Within HSE06 on r2SCAN geometries, an O atom (bonded to 2 Ga and 2 Zn; 3.24 Å from the defect) at an O vacancy (charge 0; the missing O was bonded to 2 Ga and 1 Zn; nearest metals Zn at 1.4 Å, Ga at 1.6 Å, Ga at 2.6 Å, Ga at 3.2 Å and Zn at 3.5 Å) in amorphous InGaZnO4 generated with a cooling rate of 3 K/ps (remark: such values missed their lab check; a learned potential made the glass) is found to have a ¹⁷O C_Q of -2.70 MHz.
Within r2SCAN meta-GGA, glide on (001) with slip vector 1/2[110] in purple plague (AuAl2) [Fm-3m, No. 225] (interplanar spacing 1.50 Å at the slip plane) (remark: not checked against measurements) is found to have an unstable stacking-fault energy, relaxed only along the normal of 2062 mJ/m², a fraction of the full slip at which the generalized stacking fault energy peaks, relaxed only along the normal of 0.5 and a maximum restoring stress, relaxation along the plane normal only of 14.06 GPa.
The 24 Ga atoms in amorphous Ga-Zn-O with Ga:Zn = 1:2 (defect-free, melt-quenched sample 1) was studied in HSE06 on r2SCAN geometries (remark: such values missed their lab check; a learned potential made the glass), where its overall mean magnitude of the ⁷¹Ga NMR quadrupolar coupling C_Q equals 15.4 MHz, its mean abs(C_Q) of ⁷¹Ga (21 sites, Ga–O CN = 4) equals 15.4 MHz and its mean abs(C_Q) of ⁷¹Ga (3 sites, Ga–O CN = 5) equals 15.5 MHz.
Within HSE06 on r2SCAN+rVV10 geometries, a free-standing (100) film of 6 cation layers cut from monoclinic (P21/c) Hf0.5Zr0.5O2 (Hf and Zr in alternate planes, with 2 × (O added as a peroxide) on each face per 27 Å² cell) (remark: this method missed its lab check; the k-mesh can miss a band edge) is found to have an average bulk-referenced IP of the two surfaces of 10.09 eV.
Within r2SCAN with HSE06 band edges, an interstitial Mo atom (Mo_i) in ceria (CeO2) [Fm-3m, No. 225] (chemical potentials referenced to the elemental phases) (remark: a lower state may be missing; not checked against measurements) is found to have a formation energy (EF = Eg/2) of -0.88 eV and a stable charge state q at midgap EF of 2 e.
Within r2SCAN meta-GGA, substitutional Ca on the Hf site (CaHf) in monoclinic hafnium oxide (net spin moment: 1 μB for charge -1, 0 μB for charge -2) (remark: one charge is never the lowest (negative U)) is found to have a configuration coordinate displacement ΔQ for the -1/-2 transition of 0.94 amu^½ Å and a largest single-atom relaxation between charge states -1 and -2 of 0.04 Å.
Within r2SCAN meta-GGA, an O atom (neighbours Ga at 1.84 Å (which has 3 O), Zn at 1.90 Å (4 O), Zn at 1.94 Å (4 O); 5.69 Å from the defect) at an O vacancy holding one H (charge 0; as H on metal; the missing O was bonded to 1 Ga and 3 Zn; nearest metals Zn at 1.7 Å, Zn at 2.0 Å, Ga at 2.2 Å, Zn at 2.3 Å and Ga at 3.3 Å) in amorphous Ga-Zn-O with Ga:Zn = 1:1 (remark: a learned potential made the glass; this form is never the stable one in HSE06) is found to have a l = 0 component of the spin population in the atom's PAW augmentation sphere of 0.006 electrons and a p-projected spin density integrated over the atomic PAW sphere of 0.054 electrons.
O in-diffusion at Al/Ni-terminated NiAl(110) (O coverage 10.0 nm⁻² (7 per cell), least strongly bound atom, lowest-energy subsurface site at depth ≤ 2.15 Å → lowest-energy site at depth 2.15–4.3 Å, others stay on the surface) was studied in rev-vdW-DF2 (remark: not checked against measurements), where its energy barrier for the entire pathway, neglecting zero-point vibrational energy equals 1.30 eV, its zero-point energy correction to the barrier equals -0.02 eV and its attempt frequency at 300 °C equals 4.9e+12 s⁻¹.
Within r2SCAN-D4/SMD//B3LYP-D4 with 12 explicit outer waters, [Sn(H2O)5]²⁺ + C2H2N3⁻ = [Sn(C2H3N3)(OH)(H2O)2]⁺ + 2 H2O (aqueous) (ligand, in any protonation state: 1,2,4-triazole) (remark: the same calculation in ωB97M-V/SMD missed its lab check; the method's mean absolute error on like measurements is 1.9 log units) is found to have a log₁₀ K_bind (25 °C) of 7.6.
the gas-phase dissociative electron attachment e⁻ + SnMe2(CF3) → SnMe2 + CF3⁻ was studied in r2SCAN-D4//ωB97X-D3(BJ) (remark: not checked against measurements), where its thermochemical onset at 0 K equals 0.18 eV.
An interstitial Cl atom (Cl_i) in Al8Mo3 [C2/m, No. 12] (lattice parameter β = 101 deg) was studied in PBEsol + defect scattering theory (remark: not checked against measurements; only the initial slope, as a whole at.% may add far less; may not be converged with the cell's size), where its Δρ0,avg/c in the dilute limit equals 14000 μΩ cm per at.%.
An ordered monolayer of the alkyne C14H26 (R-C≡CH → RCC* + ½ H2, R = dodecyl) on bare W(110) (4.72 molecules per nm², 1 per cell) was studied in r2SCAN+rVV10 on rev-vdW-DF2 geometries (remark: not checked against measurements), where its reaction energy per molecule relative to the uncoated surface and gas-phase molecules (negative = favorable) equals -4.96 eV and its φ (uncoated substrate) equals 5.02 eV.
hcp Ti (22-43)[1-100] symmetric tilt grain boundary was studied in DFT (PBEsol) (remark: the same calculation in r2SCAN missed its lab check; the boundary is a wide layer), where its EGB equals 0.649 J/m2.
the gas-phase dissociative ionization e⁻ + GeH3(NMe2) → GeH3⁺ + NMe2 + 2 e⁻ was studied in ωB97M-V//ωB97X-D3(BJ) (remark: not checked against measurements), where its thermochemical onset at 0 K equals 10.87 eV.
Within ωB97M(2)//PBE0-D3(BJ), the gas-phase reaction Hf(MeCp)(OtBu)3 → Hf(MeCp)(OtBu)2 + OtBu (remark: not checked against measurements) is found to have an enthalpy of bond dissociation at 298 K of 484.8 kJ/mol.
Within ωB97M-V/C-PCM//B3LYP-D4, the WO2(OH)-OWO2OH + HF2⁻ + NH4⁺ reaction (aqueous, W-O cleavage, WO3 cluster model) (3 additional explicit water molecules, 1 M preassociated etchant, incoming ligand binds to the metal first) (remark: this method missed its lab check; the change with temperature is unreliable; the metal has fewer neighbors than in many solids, so may react far more easily than its film; the metal may hold too few waters; ωB97M-V's barriers on metals are below measured ones; forms with a further bridge, which can be much lower, were left out) is found to have a decadic logarithm of the Eyring–Polanyi rate per bond in s⁻¹ at 80 °C with the pre-formed etchant complex at 1 mol dm⁻³ of 3.4.
Substitutional Ru on the Al site (RuAl) in alpha-aluminum fluoride was studied in r2SCAN meta-GGA, where its shortest Ru–F bond length, q = -1 equals 2.05 Å and its off-center displacement of Ru (charge state -1) equals 0.00 Å.
Within LC-ωPBE-D3(BJ)/SMD//B3LYP-D4, hydrolysis of the Si–N bond in the silicon nitride cluster model Si(OH)3-NH2 by water in aqueous solution (associative reaction in pure water with 6 more waters included explicitly) (remark: this method missed its lab check; in ωB97M-V/SMD it lies below a neighboring minimum, so is no barrier from that side) is found to have a G_rel of the 2nd TS (H transfer, 25 °C, reference: reactants at infinite separation) of 42.2 kJ/mol and a Gibbs free energy of TS3 (2 H transfers) relative to the separated reactants at 25 °C of 37.6 kJ/mol.
the reaction SiH2SiH2* → 2 SiH2* on Si/Ti-terminated C54-TiSi2(131) (axes a < b < c) was studied in optB88-vdW//rev-vdW-DF2 (remark: not checked against measurements), where its ΔE_rxn (species adsorbed separately) equals -0.88 eV.
Within ωB97M-V//ωB97X-D3(BJ), gaseous Ge(SiH3)⁻ (triplet, anion of: (silyl)germanium) (remark: the singlet is spin-contaminated, so the true gap is probably about twice this) is found to have an E(singlet) − E(triplet) of 0.22 eV.
Within rev-vdW-DF2, the sublimation 1/2 Sn2(OiPr)2Cl2(s) → SnC3ClH7O(g) (molecular crystal, space group P21/c, 2 formula units per primitive cell) (remark: this method missed its lab check on differences between like compounds) is found to have a ΔZPE of sublimation of -3.4 kJ/mol.
Within r2SCAN+rVV10, one N2 molecule in amorphous hydrogenated silicon carbonitride (a-SiCN:H) containing 21 at.% hydrogen (Si46N32C26H28 model) (lowest-energy interstitial site of one cell, centre 2.57 Å from the nearest pristine host atom, shortest contact with the host N···H 2.60 Å, static configuration) (remark: the glass is a bond-switching model; for the intact gas, which may also react with the glass) is found to have an ω_harm of the guest (highest mode, fixed host) of 2480 cm^-1, a 2nd highest harmonic vibrational wavenumber of the guest in the rigid glass of 100 cm^-1, a 3rd highest harmonic frequency from the guest-only partial Hessian of 80 cm^-1, a harmonic wavenumber ν̃ of the 4th highest guest mode in a rigid glass matrix of 70 cm^-1, a harmonic wavenumber ν̃ of the 5th highest guest mode in a rigid glass matrix of 60 cm^-1 and a harmonic wavenumber ν̃ of the 6th highest guest mode in a rigid glass matrix of 40 cm^-1.
Within r2SCAN with half a core hole, an O atom (neighbours Zn at 1.92 Å (which has 4 O), Zn at 2.09 Å (4 O), In at 2.25 Å (6 O), In at 2.36 Å (6 O)) in amorphous In-Zn oxide (In:Zn = 1:1) (defect-free, quenched sample 1, 1 eV broadening, energy scale calibrated to ZnO's measured peak) (remark: not checked against measurements; a learned potential made the glass) is found to have a maximum cross-section σ_max of the 1st of 3 O K-edge absorption peaks of 1.10 Mb, a cross section at the 2nd of 3 maxima in the O K-edge NEXAFS of 0.82 Mb and an O K-edge XANES peak cross-section (peak 3 of 3) of 0.45 Mb.
Within HSE06-D3(BJ)//r2SCAN+rVV10, the reaction InCl3* + PMe3(g) → InCl3(PMe3)* at a top In atom (originally bonded to 5 O) on bare (111) facet of bixbyite-structured In2O3 (in-plane supercell area: 1.78 nm2) (remark: not checked against measurements; a state may be metastable; the last uptake includes an O atom's return to its site) is found to have a reaction energy of the ligand's uptake of -1.14 eV.
Within transition-state theory on rev-vdW-DF2//r2SCAN+rVV10, bis(ethylcyclopentadienyl)ruthenium adsorbed on a full inhibitor layer of ethanol (bound by EtOH + OH* → C2H5O* + H2O; 5.6 per nm²), less one molecule per cell, on OH-covered Cu2O(100) (5.6 bridging OH per nm²), a model for native Cu oxide (A = 1.43 nm², P = 10 Pa) (remark: not checked against measurements; with estimated vibrations) is found to have a log10 θ_mol,eq (fractional, non-reactive) at 250 °C of -9.6.
Within DFT (PBEsol), S at the Rh(111)/TiN(001) coincidence interface (one solute atom per 1.00 nm², with TiN strained 2.4% and -0.8% to fit a 16:11 surface-cell match at 4.3° rotation) (remark: the same calculation in r2SCAN missed its lab check; an idealized interface, with no sites tried inside the TiN) is found to have a change in ideal work of separation per segregant atom, Rice-Wang thermodynamic model, segregant on the TiN fracture surface (negative if embrittling) of 0.13 eV.
Within HSE06 on r2SCAN geometries, a Ga atom (neighbours O at 1.82, 1.85, 1.86 and 1.89 Å; nearest metal Ga at 3.09 Å; 4.36 Å from the defect) at an O vacancy (charge +1; the missing O was bonded to 3 Ga; nearest metals Ga at 1.8 Å, Ga at 2.2 Å, Ga at 2.2 Å, Ga at 2.7 Å and Ga at 3.4 Å) in amorphous In-Ga-O with In:Ga = 1:5 (remark: not checked against measurements; a learned potential made the glass; this method's Ga and In couplings were 30 to 70% too small in two measured radicals; the isotropic part lacks core polarization; this form is never the stable one in HSE06) is found to have an isotropic component of the ⁶⁹Ga hyperfine coupling tensor of 92.0 MHz, a principal value of A(⁶⁹Ga) with the smallest magnitude of 88.0 MHz, an intermediate-magnitude principal component of the gallium-69 hyperfine interaction of 89.0 MHz and a ⁶⁹Ga hyperfine principal value (largest in magnitude) of 98.0 MHz.
Within HSE06-D3(BJ)//r2SCAN+rVV10, the reaction H* + H* → H2(g) (recombinative desorption) at the two atoms of one dimer (Si-H and Si-H) on Si(001)-(2×1):H with a single P atom directly beneath the reaction site (2.36 nm² simulation cell) (remark: r2SCAN+rVV10 missed its lab check on barriers; its electronic state is in doubt) is found to have an Ea of 2.38 eV and an energy barrier of the reverse surface reaction, from adsorbed products of 1.18 eV.
Within scalar-relativistic LDA, the niobium–molybdenum neutral-atom pair in isolation (lowest-energy state found, with respect to the isolated atoms) (remark: not checked against measurements) is found to have an interatomic potential energy U(r) at r = 1.3 Å of 30.94 eV, an interatomic potential energy U(r) at r = 1.4 Å of 14.37 eV, an interatomic potential energy U(r) at r = 1.5 Å of 4.389 eV, an interatomic potential energy U(r) at r = 1.6 Å of -1.360 eV, an interatomic potential energy U(r) at r = 1.8 Å of -5.736 eV and an interatomic potential energy U(r) at r = 2 Å of -6.168 eV.
Within ωB97M-V//ωB97X-D3(BJ), the gas-phase dissociative electron attachment e⁻ + TiCpF2 → TiF2⁻ + Cp (remark: not checked against measurements) is found to have a thermochemical onset at 0 K of 3.04 eV.
Within harmonic transition-state theory on optB88-vdW//rev-vdW-DF2, the reaction AlH(N(CH3)3)* → Al(N(CH3)3)* + H* on Al-terminated Al3Ta(110) (remark: the same calculation in rev-vdW-DF2 missed its lab check on barriers; the saddle has no imaginary mode on a rigid slab) is found to have a log10(k1/s⁻¹), forward step, T = 200 °C of 8.2, a log10(k1/s⁻¹), forward step, T = 300 °C of 9.0, a log10(k1/s⁻¹), forward step, T = 400 °C of 9.6 and a log10(k_rev/s⁻¹) at 300 °C, per site at unit coverages of 12.0.
Within r2SCAN meta-GGA, an O atom (bonded to 3 In; 3.85 Å from the defect) at interstitial H (charge -1; as a hydroxyl; nearest metals Ga at 2.5 Å, In at 2.6 Å, Ga at 2.8 Å, In at 3.2 Å and In at 3.3 Å) in amorphous In-Ga-O with In:Ga = 1:1 (remark: such values missed their lab check; a learned potential made the glass; metals trap two of the electrons, and in HSE06 such forms are almost never as stable as charge +1) is found to have a ¹⁷O C_Q of 4.63 MHz and an asymmetry parameter of the nuclear quadrupole interaction of 0.66.